formula & symmetry & functional & a [Å] & length of lattice vector c [Å] & density ρ [g cm⁻³] & mean nearest-neighbour (NN) spacing [Å] & minimum first-shell distance around Se [Å] & maximum distance from Se to its first-shell neighbors [Å] \\
\hline
Pb5S4Se & R-3m & GGA-PBE & 4.277 & 52.39 & 7.462 & 3.016 & 3.087 & 3.087 \\